Calculations on an Al vacancy in sapphire (Al2O3) (charge +3, spin 2, about C1 symmetry, nucleus: O with 4 Al at 1.89 to 2.05 Å, 4.46 Å from the atom with the most spin) with r2SCAN on HSE06 geometries (remark: a lower, rearranged state exists; the state is in doubt; the ground state is unsure) yield a quadrupole coupling eQVzz/h of ¹⁷O of -2.44 MHz and a net spin on the atom (in its Voronoi cell) of 0.254 electrons.
Calculations on interstitial Fe in monoclinic HfO2 [P21/c] (charge +2, spin 2, about Ci symmetry, nucleus: O with 1 Fe at 1.94 Å and 3 Hf at 2.16 to 2.21 Å, 1.94 Å from the atom with the most spin, mean of 2 alike) with r2SCAN on HSE06 geometries yield a quadrupole coupling eQVzz/h of ¹⁷O of 1.82 MHz and a net spin on the atom (in its Voronoi cell) of 0.115 electrons.
Calculations on Ir on Si's site in alpha-quartz SiO2 [P3221] (charge 0, spin 3/2, about C1 symmetry, nucleus: O with 2 Si at 1.60 to 1.61 Å, 4.1 Å from the atom with the most spin) with r2SCAN on HSE06 geometries yield a quadrupole coupling eQVzz/h of ¹⁷O of -4.98 MHz and a net spin on the atom (in its Voronoi cell) of 0.014 electrons.
With r2SCAN on HSE06 geometries, we obtain for Fe on Zr's site in monoclinic ZrO2 [P21/c] (charge 0, spin 2, about C1 symmetry, nucleus: O with 1 Fe at 2.00 Å and 3 Zr at 2.20 to 2.36 Å, 2.0 Å from the atom with the most spin) (remark: the ground state is unsure) a quadrupole coupling eQVzz/h of ¹⁷O of -4.01 MHz and a net spin on the atom (in its Voronoi cell) of 0.005 electrons.
With DD-PBE0 on HSE06 geometries, we obtain for the vacancy-F pair (V_{Ga}–F_{O}) in beta-Ga2O3 (charge 0, spin 1, on the Ga site with 4 O at a mean 1.84 Å and the O site with 3 Ga at a mean 1.91 Å, about C1 symmetry, nucleus: O with 3 Ga at 1.87 to 2.01 Å, 3.18 Å from the atom with the most spin) (remark: the sign means little, as η is near 1) a quadrupole coupling eQVzz/h of ¹⁷O of -5.77 MHz.
Calculations on a S dopant on an O site in bixbyite In2O3 (charge +1, spin 1/2, about C1 symmetry, nucleus: O with 4 In at 2.13 to 2.26 Å, 3.12 Å from the atom with the most spin) with r2SCAN on HSE06 geometries (remark: this charge is never the stable one) yield a quadrupole coupling eQVzz/h of ¹⁷O of -1.94 MHz and a net spin on the atom (in its Voronoi cell) of 0.051 electrons.
Calculations on a Ga vacancy in ZnGaInO4 [No. 10] (Ga and Zn ordered in rows, charge 0, spin 1/2, about C1 symmetry, nucleus: O with 1 Zn at 1.99 Å and 3 In at 2.15 to 2.18 Å, 2.8 Å from the atom with the most spin) with r2SCAN on HSE06 geometries (remark: the state is in doubt) yield a quadrupole coupling eQVzz/h of ¹⁷O of -0.99 MHz and a net spin on the atom (in its Voronoi cell) of 0.023 electrons.
Calculations on the vacancy-N pair (V_{O}–N_{O}) in wurtzite ZnO (charge +2, spin 1/2, about Cs symmetry, nucleus: O with 4 Zn at 1.94 to 1.97 Å, 3.29 Å from the atom with the most spin, mean of 2 alike) with r2SCAN on HSE06 geometries yield a quadrupole coupling eQVzz/h of ¹⁷O of 0.33 MHz and a net spin on the atom (in its Voronoi cell) of 0.013 electrons.
Calculations on the H-N pair (H_{i}–N_{O}) in anatase TiO2 (charge +1, spin 1/2, about Cs symmetry, nucleus: O with 3 Ti at 1.93 to 1.98 Å, 3.09 Å from the atom with the most spin) with r2SCAN on HSE06 geometries (remark: this charge is never the stable one) yield a quadrupole coupling eQVzz/h of ¹⁷O of 0.81 MHz and a net spin on the atom (in its Voronoi cell) of 0.008 electrons.
With r2SCAN on HSE06 geometries, we obtain for a vacancy of O in HfZrO4 [Pc] (polar orthorhombic phase, Hf and Zr in alternate (001) planes, charge +1, spin 1/2, on the O site with 1 Hf and 2 Zr at a mean 2.11 Å, about C1 symmetry, nucleus: O with 2 Zr at 2.14 to 2.15 Å and 2 Hf at 2.14 to 2.29 Å, 2.15 Å from the atom with the most spin) a quadrupole coupling eQVzz/h of ¹⁷O of -1.21 MHz and a net spin on the atom (in its Voronoi cell) of 0.015 electrons.
Calculations on the vacancy-N pair (V_{O}–N_{O}) in zircon-type HfSiO4 (charge 0, spin 1/2, about Cs symmetry, nucleus: O with 1 Si at 1.64 Å and 2 Hf at 2.11 to 2.24 Å, 1.64 Å from the atom with the most spin, mean of 2 alike) with r2SCAN on HSE06 geometries (remark: this charge is never the stable one) yield a quadrupole coupling eQVzz/h of ¹⁷O of -2.69 MHz and a net spin on the atom (in its Voronoi cell) of 0.043 electrons.